Compound & Space group & System & Functional & Remark & Result & experiment \\
\hline
BaGeIrSn & #129 & - & DFT (r2SCAN) & - & E$_{f}$ -0.60 eV per atom & - \\
CoNi$_{4}$ & #87 & (001) slab, 6.9 Å film & r²SCAN+rVV10 & - & electron work function 4.87 eV & - \\
AsHgP & #160 & - & DFT (PBEsol) & - & modulus of rigidity (Hill average) 13.65 GPa; isotropic Young's modulus in the Voigt–Reuss–Hill (VRH) scheme 35.25 GPa; elastic modulus C$_{11}$ 93.18 GPa; elastic modulus C$_{12}$ 21.76 GPa; elastic modulus C$_{13}$ 13.59 GPa; elastic modulus C$_{33}$ 24.18 GPa & - \\
Co$_{3}$Ge$_{4}$HfPd$_{3}$ & #6 & - & DFT (r2SCAN) & - & average distance between Co and its 11 nearest neighbours 2.671 Å; average distance between Pd and its 11 nearest neighbours 2.718 Å & - \\
Te$_{6}$Ti$_{2}$Zr & #162 & - & rev-vdW-DF2 & - & cell volume per atom 28.0 A^3/atom & - \\
Mg4La2PtAg & Amm2 & (010) surface, 11.0 Å film & rMGGAC & - & DOS within ~0.2 eV of E$_{F}$ 0.599 states/eV per atom & - \\
B$_{6}$CaW$_{2}$ & #71 & neutral interstitial N atom, 27-atom cell, from the pure elements & r²SCAN+rVV10 & doubtful: it includes the strain energy of another functional's geometry & formation energy 1.06 eV & - \\
cubic CaF$_{6}$Zr & - & (001) slab, 12.8 Å film & hybrid DFT (HSE06) & - & mean NN distance 2.030 Å; film thickness (nucleus to nucleus) 12.53 Å; shortest nearest-neighbor distance 1.914 Å & - \\
NbTi$_{8}$ & #139 & - & DFT (r2SCAN) & - & DOS within ~0.2 eV of E$_{F}$ 1.516 states/eV per atom & - \\
Co$_{3}$Cu$_{2}$ & #166 & (10$\bar{1}$1) slab, 4.3 Å film & DFT (r2SCAN) & - & surface energy per unit area 2.27 J/m2 & - \\
LaCo & R-3m & - & DFT (r2SCAN) & - & lattice parameter a 4.000 Å; lattice parameter c 22.25 Å & - \\
Co$_{5}$Mn$_{6}$Pt & #71 & - & DFT (PBEsol) & without LO-TO splitting & highest-frequency Γ mode without LO–TO splitting 308 1/cm & - \\
Cu$_{2}$Zn$_{3}$ & #43 & - & PET-OMat-S (machine-learned potential) & - & cell volume per atom 13.4 A^3/atom & - \\
F$_{2}$OPu$_{2}$S & #115 & - & BEEF-vdW & - & net spin moment 1.67 μ_B/atom & - \\
Mg$_{2}$RhSr & #160 & (11$\bar{2}$0) slab, 11.5 Å film & DFT (PBEsol) & - & theoretical E$_{gap}$ 0.00 eV & - \\
AsNb$_{2}$P$_{2}$Ta & #44 & neutral native As interstitial, 48-atom cell, from the pure elements & DFT (PBEsol) & - & formation energy 4.14 eV & - \\
Ca$_{2}$HfIr$_{3}$ & #194 & - & rMS-RPBEl & doubtful: it includes the strain energy of another functional's geometry & E$_{f}$ -0.49 eV per atom & - \\
intermetallic NdCu₂In & #225 & (110) slab, thickness t = 4.7 Å & DFT (PBEsol) & - & mean NN distance 2.665 Å & - \\
LaRh$_{6}$SbSi$_{3}$ & #187 & neutral missing Rh atom (4-fold site), 33-atom cell & DFT (PBEsol) & - & DOS within ~0.4 eV of E$_{F}$ 0.424 states/eV per atom & - \\
CuNbRu$_{2}$Ta$_{2}$ & #99 & (110) slab, 4.3 Å film & DFT (LDA) & - & electron work function 4.29 eV & - \\
L12 Ni$_{3}$Sn & - & - & DFT (PBEsol) & - & DOS within ~0.4 eV of E$_{F}$ 0.849 states/eV per atom; modulus of rigidity (Hill average) 88.44 GPa; isotropic Young's modulus in the Voigt–Reuss–Hill (VRH) scheme 229.5 GPa; elastic modulus C$_{11}$ 274.8 GPa; elastic modulus C$_{12}$ 146.1 GPa; elastic modulus C$_{44}$ 109.4 GPa & - \\
CaIn$_{2}$Pt$_{4}$Y & #187 & - & PET-OMat-S (machine-learned potential) & - & lowest zone-center optical phonon frequency (negative if imaginary) 47.24 1/cm & - \\
stannite Cu2HgGeS4 & I-42m & Ti substituting for Hg, 1 in 5 & DFT (r2SCAN) & - & theoretical largest eigenvalue gap in the neighborhood of the Fermi level 0.404 eV; theoretical E$_{gap}$ (HOMO-LUMO) 0.206 eV & undoped Cu2HgGeS4 (high-temperature orthorhombic, Pmn21): band gap 1.6 eV \\
La2PbCl2 & P-3m1 & neutral Cl-on-Pb antisite, 30-atom cell & r²SCAN+rVV10 & doubtful: the moment doesn't fit the electron count, so bands are partly filled on this k-mesh & total spin moment per cell 1.17 μB; max. atomic spin moment m$_{s}$ 0.088 μB & - \\